Calculated properties

According to r²SCAN+rVV10 with independent particles and G0W0's gap, at 240 nm, F5 Rb1 Sn2 [Imm2, #44] (gap: G0W0, wavelength: 240, thickness: 500) (remark: on G0W0's gap) has a refractive index at 240 nm of 2.04 and a birefringence at 240 nm of 0.150.